amorphous indium zinc oxide with an atomic In:Zn ratio of 1:2, Zn atom (bonded to 4 O; 3.36 Å from the defect) at an O vacancy (charge 0; the missing O was bonded to 2 In and 1 Zn; nearest metals In at 1.6 Å, Zn at 1.6 Å, In at 2.1 Å, Zn at 2.9 Å and Zn at 3.2 Å) by r2SCAN (remark: not checked against measurements; a learned potential made the glass; with the core hole its sign may differ) → initial-state Zn 1s binding-energy shift (relative to its element's mean in the defect-free film) -0.20 eV, initial-state Zn 1s binding-energy shift (relative to the same atom without the defect) -0.02 eV